{"compound": "(0001) face of bare ruthenium", "system": "ordered monolayer of the thiol C6H6S (R-SH → RS* + ½ H2, R = phenyl), 3.97 molecules per nm², 2 per cell", "method": "r²SCAN+rVV10 on rev-vdW-DF2 geometries", "remark": "this kind of calculation missed its lab check; such changes were mostly too negative; a ring has leant over, and binds through its carbons", "ΔWF upon coating [eV]": -1.89}
{"compound": "w-AlN", "system": "Zn–Ga complex (Zn_Al–Ga_Al), charge 0, spin 1/2, about Cs symmetry, nucleus: Al with 4 N at 1.87 to 1.90 Å, 1.9 Å from the atom with the most spin", "method": "DD-PBE0 on HSE06 geometries", "aluminum-27 nuclear quadrupole coupling eQV_zz/h [MHz]": 4.65, "atomic spin population (Voronoi partitioning) [electrons]": -0.003}
{"compound": "non-crystalline In–Ga–Zn oxide with [In]:[Ga]:[Zn] = 2:1:3", "system": "In atom (bonded to 6 O; 3.86 Å from the defect) at an O vacancy holding one H (charge -1; as H on metal; the missing O was bonded to 2 In and 2 Zn; nearest metals Zn at 1.8 Å, Zn at 1.9 Å, In at 2.4 Å, In at 3.1 Å and Zn at 3.5 Å)", "method": "r2SCAN", "remark": "not checked against measurements; a learned potential made the glass; the structure isn't a minimum in HSE06; it may ionize in a larger cell; metals trap two of the electrons, and in HSE06 such forms are almost never as stable as charge +1; without the cell's charged background, about 0.2 eV higher per unit of positive charge; with the core hole its sign may differ", "initial-state In 1s core-level shift (CLS) from the mean In binding energy in the defect-free film [eV]": 0.05, "In 1s binding energy shift in the initial-state approximation, relative to the same atom without the defect [eV]": 0.13}
{"compound": "WN", "space_group": "Pm-3m", "system": "Y on W's site", "method": "r2SCAN", "remark": "not checked against measurements", "dissolution energy of Y with elemental bulk Y and W as reference states [eV]": 1.09}